Task: estimate the DFT-r2SCAN result for an O atom (bonded to 3 In and 1 Ga at 1.82 to 2.56 Å) in a-InGaZnO4 (cooling rate 270 K/ps) (quenched, defect-free, sample ID 3) (remark: such values missed their lab check; a learned potential made the glass).
Answer: quadrupole coupling C_Q of ¹⁷O -4.64 MHz and field-gradient asymmetry η 0.66